Calculated properties

HISS run on Sr2Te3 [#2] (remark: without LO-TO splitting) finished: highest optical phonon frequency at Γ = 130 cm⁻¹
PET-OMat-S (machine-learned potential) run on Cd2ScPd3 [#123] (remark: without LO-TO splitting) finished: highest optical phonon frequency at Γ = 239 cm⁻¹
PBEsol run on AgCuSe [#194] (remark: without LO-TO splitting) finished: highest optical phonon frequency at Γ = 186 cm⁻¹
PBEsol run on ordered Al0.5Ga0.5N [#156], uniaxially strained by +1.2% along [0001] (remark: without LO-TO splitting) finished: highest optical phonon frequency at Γ = 688 cm⁻¹
rVV10 run on C4F6 [#166], under biaxial strain of +3% in the (0001) plane, other dimensions fixed (remark: without LO-TO splitting) finished: highest optical phonon frequency at Γ = 2316 cm⁻¹
PET-OMat-S (machine-learned potential) run on Be4FeSn [#216] (remark: without LO-TO splitting) finished: highest optical phonon frequency at Γ = 723 cm⁻¹
PBEsol run on ordered In0.25Al0.75N [#6], under biaxial strain of +3% in the (001) plane, other dimensions fixed (remark: without LO-TO splitting) finished: highest optical phonon frequency at Γ = 714 cm⁻¹
SevenNet-l3i5 (machine-learned potential) run on PdCu6Ge [#187] (remark: without LO-TO splitting) finished: highest optical phonon frequency at Γ = 241 cm⁻¹
EAM (force field) run on TaCu5 [P-62m] (remark: without LO-TO splitting) finished: highest optical phonon frequency at Γ = 270 cm⁻¹
rVV10 run on Sn2ZnS3 [#139] (remark: without LO-TO splitting) finished: highest optical phonon frequency at Γ = 302 cm⁻¹
HSE06+D3(BJ) run on C5H4N2O2 [#11], pressure: 3 GPa (remark: without LO-TO splitting) finished: highest optical phonon frequency at Γ = 3332 cm⁻¹
PET-MAD-S 1.6 (machine-learned potential) run on Pb5C3Ge2 [#156] (remark: without LO-TO splitting) finished: highest optical phonon frequency at Γ = 465 cm⁻¹
GFN1-xTB (tight binding) run on Ga5NP4 [Imm2] (remark: without LO-TO splitting) finished: highest optical phonon frequency at Γ = 400 cm⁻¹
PBEsol run on Nb3Cu [Pm-3n] (remark: without LO-TO splitting) finished: highest optical phonon frequency at Γ = 243 cm⁻¹
PET-OMAD-S (machine-learned potential) run on B6Sb [R-3m] (remark: without LO-TO splitting) finished: highest optical phonon frequency at Γ = 962 cm⁻¹
MACE-MPA-0 (machine-learned potential) run on V2NiRh [#63] (remark: without LO-TO splitting) finished: highest optical phonon frequency at Γ = 235 cm⁻¹